Computed values

A C atom (in C4H9S; bonded to 2 H, C and S) of reacted BuSH (split into C4H9S (on Mo) and H (on Mo)) on Mo(110)-(2×1) with 0.5 ML of O in threefold hollow sites (coverage 0.89 per nm²) was studied in r2SCAN+rVV10 (remark: other products may be lower), where its bond distance R(C–H) equals 1.09 angstrom, its carbon–carbon bond length equals 1.52 angstrom, its bond distance R(C–S) equals 1.85 angstrom and its height above the topmost non-hydrogen atom of the adsorbate-free surface equals 2.4 angstrom.
Within LAK on r2SCAN geometries, an O atom (bonded to 1 In, 1 Ga and 1 Zn at 1.85 to 2.11 Å) in low-density non-crystalline InGaZnO4 (mass density 5.24 g/cm³) (defect-free, quenched sample 2) (remark: such values missed their lab check; a learned potential made the glass) is found to have a C_Q (e²qQ/h) of ¹⁷O of 6.18 MHz.
the wet-etch step in which aqueous F⁻ breaks the Si-O bond of the SiO2 cluster model SiF3-OSiF3 (3 further explicit waters, etchant at 1 mol/L, associative path) was studied in B3LYP-D4/C-PCM (remark: this method missed its lab check), where its Gibbs free energy at 25 °C of the upper point relative to the lower point (points taken from the ωB97M-V barrier) equals 41.1 kJ mol⁻¹.
Hf0.5Zr0.5O2 (polar orthorhombic Pca2₁) doped with Mg on 6.25% of the cation sublattice and charge-balanced by vacancies on 3.12% of O sites (stress-free, one quasi-random Hf15Zr15Mg2O62 cell, uniform polarization reversal with oxygen crossing the cation planes, through Pbcm) was studied in r2SCAN (remark: the same calculation in r2SCAN+rVV10 missed its lab check; real films switch at far lower fields), where its intrinsic coercive field for forward switching, from the steepest slope of the energy path equals 21.2 MV/cm and its Ec,int from the path's maximum slope, backward direction equals 14.9 MV/cm.
Within HSE06 on r2SCAN+rVV10 geometries, Mg/Ti co-substituted wurtzite Al0.67Sc0.33N with cation-site fractions of 2.08% Mg and 2.08% Ti (stress-free, one quasi-random Al30Sc16TiMgN48 cell, uniform polarization reversal through the layered hexagonal structure) is found to have a theoretical band gap (at the transition state) of 2.83 eV.
the surface reaction Sc(N(CH3)2)(ads) → Sc(ads) + N(CH3)2(ads) on Al3Sc(111), Al/Sc-terminated was studied in RPBE//rev-vdW-DF2 (remark: this method puts whole depositions too far uphill), where its reaction energy E_rxn, non-interacting separate adsorbates equals 0.93 eV.
A C atom (in CH4O2S, which has no bond to the surface; bonded to 3 H and S) of reacted MeSO3H (split into CH4O2S (with no bond to the surface) and O (on Si)) on dimerized Si(100) (2×1) fully covered by OH/H pairs, one per dimer, with the OH groups in line along one side of the row (coverage 0.85 per nm²) was studied in r2SCAN on r2SCAN+rVV10 geometries (remark: other products may be lower), where its Bader charge on C in the ground state equals -0.11 e, its Bader charge on core-ionised C, counting the hole's positive charge equals -1.15 e and its adsorbate Bader electron gain in the core-hole state (overstates charge transfer) equals 0.10.
Within RPBE ΔSCF on r2SCAN+rVV10 geometries, a C atom (bonded to 3 H and N; one of 10 alike) of intact adsorbed Ta(NMe2)5 on (2×2)-O/Ru(0001) (0.25 ML, hcp hollow) (coverage 0.99 per nm²) (remark: not checked against measurements; the hole is probably overscreened in this small cell) is found to have a C 1s binding energy plus the adsorbate-free surface's work function, minus the 1s binding energy of C bonded to 3 H and N in gas-phase Ta(NMe2)5 of 0.12 eV.